DFT results

c-elemental silicon, Nb in an interstitial position (Nb_i), charge 0, spin 1/2, about C3v symmetry, nucleus: Nb with 10 Si at 2.45 to 2.81 Å, part of the defect and with the most spin | DFT-HSE06 (remark: transition-metal guests' couplings missed their lab check; sensitive to the k-mesh; the orbital term is left out, and may be large) | anisotropic hyperfine constant b of ⁹³Nb (A∥ = a + 2b): 28.2 MHz
α-quartz silicon dioxide (P3221, trigonal), Nb replacing Si (NbSi), charge -1, spin 1, about C2 symmetry, nucleus: Nb with 4 O at 1.97 to 2.02 Å, part of the defect and with the most spin | DFT-HSE06 (remark: transition-metal guests' couplings missed their lab check; the orbital term is left out, and may be large) | anisotropic hyperfine constant b of ⁹³Nb (A∥ = a + 2b): 26.2 MHz